AsHNa2 (space group I4mm, tetragonal) / GGA-PBEsol / hole effective mass (harmonic mean over directions) 0.325 m₀ / VRH shear modulus G 10.73 GPa / Young's modulus (Voigt–Reuss–Hill average) 27.33 GPa / c11 46.59 GPa / c12 7.67 GPa
V2O5 (space group P-1) / r2SCAN meta-GGA / d_max from O to its first coordination shell 1.991 Å